Simulation summary

Q: What does GGA-PBE give for tetragonal titanium vanadium oxide (TiVO4) (I-4m2)?
A: The lowest Γ-point phonon frequency excluding acoustic modes (imaginary reported as negative) is 52.69 cm^-1.

Task: estimate the r²SCAN result for LaIrGe (I41md).
Answer: V/N 22.7 A^3/atom

Task: estimate the PW91 result for HfMo5CN5 (P3m1).
Answer: density of states within about 0.4 eV of the Fermi energy 0.418 states/eV per atom

Task: estimate the GGA-PBEsol result for monoclinic V-Co-Cu compound V2Co3Cu3 (C2/m) (under uniaxial strain of -1.5% in the [001] direction).
Answer: V/N 11.0 A^3/atom

Q: What does MACE-MPA-0 (machine-learned potential) give for LaLuTaNbO8 (P2) (+1% biaxial strain in the (010) plane)?
A: The V/N is 13.3 A^3/atom.

Task: estimate the GGA-PBEsol result for Ti2Ru4IrAl3 (P4mm) (-1.6% biaxial strain in the (001) plane).
Answer: V/N 13.3 A^3/atom

Task: estimate the LAK result for tetragonal calcium titanium tin oxide (Ca2TiSnO6) (P4/mmm).
Answer: theoretical smallest valence-to-conduction band gap at the same k-point 3.150 eV

Q: What does HSE06@PBE give for trigonal GaAl2PAs2 (P3m1) (under uniaxial strain of -1.5% in the [0001] direction)?
A: The theoretical Eg is 2.03 eV.